Computed values

Calculations on Cd2HfZrO6 (R3) with MACE-MPA-0 (machine-learned potential) yield an average volume per atom of 13.7 Å3/atom.
With PET-OMat-S (machine-learned potential), we obtain for tetragonal ordered Sn0.2Si0.8C (I-4, No. 82) an average volume per atom of 11.5 Å3/atom.